Simulation summary

orthorhombic B1 Ga1 O4 Pb1 (No. 62)
functional: HSE
calculated minimum direct band gap: 4.59 eV
calculated band gap with SOC: 4.30 eV
ρ_calc: 6.69 g/cc
decomposition energy ΔE_d (compound minus competing phases): -16 meV atom⁻¹